Formula & Space group & Case & Theory & Remark & Result \\
\hline
Al1 Rh1 & No. 221 & vacancy-mediated tin diffusion, on Al's site, paired with a vacancy of Al & DFT-r2SCAN & - & Bader charge of Sn (at the transition state) 0.92 e; magnetic moment of Sn (at the transition state) 0 μB; relaxation volume (at the transition state) 8.8 Å³; shortest Sn-Rh distance (at the transition state) 2.41 Å \\
clean TiN(100) slab & - & C atom (in CH3; bonded to 3 H, and to Ti of the surface) of the adsorbed product of the step AlMe3 → AlMe2* + Me*, coverage 0.86 per nm² & RPBE ΔSCF on r2SCAN+rVV10 geometries & its lab check passed, but had no case like this; the program warned about the relaxation's electronic state; the product may have lower forms & core-level C 1s binding energy (from the Fermi level, calibrated to one measured line) 283.06 eV \\
Co & No. 225 & Cu_Co-O_i pair, 108-site supercell, 2.00 Å apart, sharing 4 host neighbours, O beside 5 Co & PBEsol on rescaled r2SCAN geometries & not checked against measurements & binding energy (positive if they attract) -0.158 eV \\
a shorted capacitor of tetragonal (P4mm) PbZr0.5Ti0.5O3 (001) between Au(001) electrodes & - & 16 cation planes thick, ending in (Zr,Ti)O2 below and PbO above, ordered alloy, fcc Au strained to fit the film, abrupt single-domain model, polarized toward the top interface, planes counted from the interface that the polarization points away from & r2SCAN+rVV10 & not checked against measurements & mean cation Bader charge in cation plane 13 2.47 e; mean cation Bader charge in cation plane 14 1.40 e; mean cation Bader charge in cation plane 15 2.47 e; mean cation Bader charge in cation plane 16 1.15 e \\